- BaSrAlGe in Amm2, orthorhombic: hybrid DFT (HSE06) electronic density of states near the Fermi level (within about 0.2 eV) 0.375 states/eV per atom, average v<sub>F</sub> 3.779 10⁵ m/s, Voigt–Reuss–Hill shear modulus 21.50 GPa, VRH Young's modulus 52.07 GPa, Hill-averaged Poisson ratio 0.211, longitudinal sound velocity v<sub>l</sub> (polycrystalline) 3.824 km/s
- Co<sub>2</sub>PtNiAl<sub>2</sub> in P4mm, tetragonal: LAK electronic density of states near the Fermi level (within about 0.2 eV) 0.580 states/eV per atom, spin polarization near the Fermi level -31.90 %, largest single-site spin moment (m<sub>max</sub>) 1.766 Bohr magnetons
- ReCoB<sub>2</sub> in Amm2, orthorhombic: BLYP electronic density of states near the Fermi level (within about 0.2 eV) 0.562 states/eV per atom, average v<sub>F</sub> 2.820 10⁵ m/s
- Y2SbSe in P4/mmm: DFT-LDA electronic density of states near the Fermi level (within about 0.2 eV) 0.350 states/eV per atom, average v<sub>F</sub> 7.193 10⁵ m/s, Voigt–Reuss–Hill shear modulus 45.32 GPa, VRH Young's modulus 114.1 GPa, elastic stiffness constant C<sub>11</sub> 134.1 GPa, elastic stiffness constant C<sub>12</sub> 80.40 GPa
- Ba<sub>2</sub>TaMnO<sub>6</sub> in Fm-3m, cubic: WC (remark: not the ground state) electronic density of states near the Fermi level (within about 0.2 eV) 0.177 states/eV per atom, spin polarization near the Fermi level 99.99 %, largest single-site spin moment (m<sub>max</sub>) 3.573 Bohr magnetons
- Zr<sub>2</sub>NiZn in P4/mmm, tetragonal: DFT (PBEsol) electronic density of states near the Fermi level (within about 0.2 eV) 1.012 states/eV per atom, average v<sub>F</sub> 2.715 10⁵ m/s, Voigt–Reuss–Hill shear modulus 29.71 GPa, VRH Young's modulus 82.95 GPa, elastic stiffness constant C<sub>11</sub> 166.0 GPa, elastic stiffness constant C<sub>12</sub> 120.4 GPa
- Ta<sub>4</sub>Mo in C2/m, monoclinic: r²SCAN+SOC electronic density of states near the Fermi level (within about 0.2 eV) 1.035 states/eV per atom
- Heusler HfCo<sub>2</sub>Ga: DFT (r2SCAN) electronic density of states near the Fermi level (within about 0.2 eV) 0.327 states/eV per atom, average v<sub>F</sub> 4.413 10⁵ m/s, spin polarization near the Fermi level 75.86 %, largest single-site spin moment (m<sub>max</sub>) 0.754 Bohr magnetons
- TiMoCN in P-3m1, trigonal: r²SCAN-L electronic density of states near the Fermi level (within about 0.2 eV) 0.595 states/eV per atom
- Nb<sub>4</sub>AlSnC<sub>2</sub> in P-6m2, hexagonal: DFT (r2SCAN) electronic density of states near the Fermi level (within about 0.2 eV) 0.432 states/eV per atom
- Nb4N3 in R-3m: hybrid DFT (HSE06) electronic density of states near the Fermi level (within about 0.2 eV) 0.341 states/eV per atom
- L21 FeCo<sub>2</sub>Ga, (001) plane strained biaxially by +1.6%: mBEEF electronic density of states near the Fermi level (within about 0.2 eV) 0.392 states/eV per atom, average v<sub>F</sub> 4.670 10⁵ m/s, spin polarization near the Fermi level 1.15 %, largest single-site spin moment (m<sub>max</sub>) 2.876 Bohr magnetons, strain energy 5.473 meV atom⁻¹, average in-plane stress (σ<sub>xx</sub> + σ<sub>yy</sub>)/2 (tensile > 0) 4.426 GPa